DFT results

formula	space group	experimental value	functional	remark	result
Ag5 Ga1 Sn1	C2/c, #15	-	DFT-r2SCAN	-	D(E_F) 0.27 per eV per atom
Mg1 Ru2 Zr3	P4/mmm, #123	-	DFT-r2SCAN	-	partial DOS of Zr 4d states at E_F per eV and Zr atom 0.31; partial DOS of Ru 4d states at E_F per eV and Ru atom 0.18
Bi1 O13 P3 Sr4	P2_1/m, #11	-	DFT-r2SCAN	-	calculated E_g^dir (with SOC) 3.99 eV
Ag3 Ga1 La2	Pmm2, #25	-	DFT-r2SCAN	metallic, and in good metals electrons carry most of the heat	Pugh's ratio B/G 2.82; longitudinal sound velocity v_L 3.42 km s⁻¹; sound velocity v_T (shear mode) 1.68 km s⁻¹; mean sound speed 1.89 km s⁻¹; Debye temperature 194 K; minimum lattice thermal conductivity 0.45 W/m·K
N4 Ta1 Zr3	R-3m, #166	-	DFT-r2SCAN	-	D(E_F) 0.34 per eV per atom
Ir2 Rh1 Ti1	P4/mmm, #123	-	DFT-r2SCAN	-	volume per atom 14.2 Å3/atom
tetragonal LiMnO2	I4_1/amd, #141	LiMnO2 (orthorhombic, Pmmn): density 4.2 g/cm³	r²SCAN+U	-	E_above_hull 17 meV per atom; volumetric mass density 4.22 g/cc
Ga1 Ge1 Pt1 Sc1	Cmc2_1, #36	-	DFT-r2SCAN	-	partial DOS of Sc 3d states at E_F per eV and Sc atom 0.69; partial DOS of Pt 5d states at E_F per eV and Pt atom 0.29; partial DOS of Ga 4s states at E_F per eV and Ga atom 0.086; partial DOS of Ga 4p states at E_F per eV and Ga atom 0.19; partial DOS of Ge 4s states at E_F per eV and Ge atom 0.092; partial DOS of Ge 4p states at E_F per eV and Ge atom 0.19
Ge1 Mn2 Ni1	F-43m, #216	-	DFT-r2SCAN	-	ε_2 at 0.5 eV excluding the intraband (Drude) term 35; ε_2 at 0.75 eV excluding the intraband (Drude) term 25; ε_2 at 1 eV excluding the intraband (Drude) term 20; ε_2 at 1.25 eV excluding the intraband (Drude) term 28; ε_2 at 1.5 eV excluding the intraband (Drude) term 18; ε_2 at 2 eV excluding the intraband (Drude) term 15
In1 P1 S1 Zn1	R3m, #160	-	r²SCAN+SOC	-	spin splitting of the valence band 0.00 meV; spin-orbit-induced spin splitting in the conduction band 0.00 meV
Sr2Pt3Ge	R-3m	-	DFT-r2SCAN	-	ħω_p 5.27 eV; v_F,rms 6.48 ×10⁵ m/s; electrical resistivity times electron MFP 12.4 ×10⁻¹⁶ Ω m²; minimum unscreened plasma frequency 4.29 eV; maximum plasma frequency 6.83 eV; ρλ product along the best axis 8.08 ×10⁻¹⁶ Ω m²
Li4 Sb4 Sr3	Immm, #71	-	r²SCAN+rVV10	-	CIELAB lightness 64; CIE a* 0.00; color parameter b* -7; chroma (C*_ab) 7
I5 Li1 Tl4	R-3m, #166	-	r²SCAN+rVV10	-	volume per atom 38.7 Å3/atom
Ac1 Te2 Tl1	R-3m, #166	-	r²SCAN+rVV10 shifted to the HSE06 gap	-	refractive index n (λ → ∞) 2.81; ε_∞ 7.92; n(589 nm) 3.19; long-wavelength birefringence 0.021; birefringence at 589 nm 0.055; direct absorption onset at α = 1 μm⁻¹ 2.55 eV
As1 Ge1 Se1	C2/m, #12	-	r²SCAN+rVV10	-	stiffness coefficient c11 37.7 GPa; stiffness coefficient c12 5.0 GPa; stiffness coefficient c13 3.8 GPa; stiffness coefficient c22 106 GPa; stiffness coefficient c23 19.2 GPa; stiffness coefficient c33 73.0 GPa
Au1 La2 P3 Pd4	P-4m2, #115	-	DFT-r2SCAN	-	number of electrons in occupied 5d states per La atom 2.1; La 5d-band center vs. E_F (occupied states) -2.88 eV; number of electrons in occupied 4f states per La atom 0.2; La 4f-band center vs. E_F (occupied states) -2.15 eV; number of electrons in occupied 4d states per Pd atom 9.2; Pd 4d-band center vs. E_F (occupied states) -3.52 eV
Cu1 Rh1 Zn2	I4/mmm, #139	-	DFT-r2SCAN	-	calculated E_g 0.00 eV
Ca1 Si2 Zn3	C2/m, #12	-	DFT-r2SCAN	-	CIELAB lightness 79; CIE a* 0.00; color parameter b* -2; chroma (C*_ab) 2
La6Sn2BiSe3	C2/m	-	r²SCAN+rVV10	-	E_form -1.65 eV atom⁻¹
C7H6ClN5Zn	P2_1/c, #14	-	r²SCAN+rVV10 shifted to the HSE06 gap	-	refractive index n (λ → ∞) 1.71; ε_∞ 2.94; n(589 nm) 1.75; long-wavelength birefringence 0.157; birefringence at 589 nm 0.169; Abbe number 32
Ir4SnBi12	Im-3	-	r²SCAN+rVV10	-	average QTAIM atomic volume of Ir 23.0 Å³; average QTAIM atomic volume of Sn 29.4 Å³; average QTAIM atomic volume of Bi 28.3 Å³
Li3Np2TiS6	C2/m	-	DFT-r2SCAN	-	volume per atom 20.0 Å3/atom
AlH2Cl3	Cmcm	-	DFT-HSE06	-	calculated direct gap E_g^dir 5.76 eV; calculated band gap in the presence of spin-orbit coupling 5.73 eV
O4 Sb1 Y1	P2_1/c, #14	-	r²SCAN shifted to the HSE06 gap	-	refractive index n (λ → ∞) 1.94; ε_∞ 3.75; n(589 nm) 1.97; long-wavelength birefringence 0.043; birefringence at 589 nm 0.044; Abbe number 41
Cu1 Ir1 Nb1 Rh1	F-43m, #216	-	DFT-r2SCAN	-	average QTAIM atomic volume of Nb 11.8 Å³; average QTAIM atomic volume of Rh 16.1 Å³; average QTAIM atomic volume of Ir 18.9 Å³; average QTAIM atomic volume of Cu 10.9 Å³
Ac6 S12 U1	R-3, #148	-	r²SCAN+rVV10	-	number of electrons in occupied 6d states per Ac atom 1.7; number of electrons in occupied 5f states per Ac atom 0.5; occupied Ac 5f band center relative to the valence band maximum -2.22 eV; number of electrons in occupied 6d states per U atom 2.8; number of electrons in occupied 5f states per U atom 2.8; occupied U 5f band center relative to the valence band maximum -1.38 eV
Hf1 Ir2 La1 Nb1	I-4m2, #119	-	DFT-r2SCAN	-	ε_2 at 0.5 eV excluding the intraband (Drude) term 37; ε_2 at 0.75 eV excluding the intraband (Drude) term 31; ε_2 at 1 eV excluding the intraband (Drude) term 25; ε_2 at 1.25 eV excluding the intraband (Drude) term 23; ε_2 at 1.5 eV excluding the intraband (Drude) term 21; ε_2 at 2 eV excluding the intraband (Drude) term 23
BiInTeS2	P21/m	-	r²SCAN+rVV10	-	effective electron mass at 4° to the [10−1] direction 0.20 m_e; b-axis electron effective mass 0.48 m_e; effective electron mass at 5° to the [101] direction 0.80 m_e
Ca1 O12 Pt2 Sr7	R32, #155	-	DFT-HSE06	-	calculated E_g 4.04 eV
As1 Ir1 Te1	P2_13, #198	-	DFT-r2SCAN	-	stiffness coefficient c11 326 GPa; stiffness coefficient c12 65.0 GPa; stiffness coefficient c44 86.8 GPa
Ge1 In2 Li2 Se6	Cc, #9	-	r²SCAN+SOC	-	spin splitting of the valence band 7 meV; spin-splitting parameter α of the valence band 0.15 eV Å; spin-orbit-induced spin splitting in the conduction band 0.00 meV; spin-splitting coefficient α_CB 0.06 eV Å
La1 S3 U1	Pnma, #62	-	DFT-r2SCAN	-	number of electrons in occupied 3p states per S atom 4.5; S 3p-band center vs. E_F (occupied states) -3.94 eV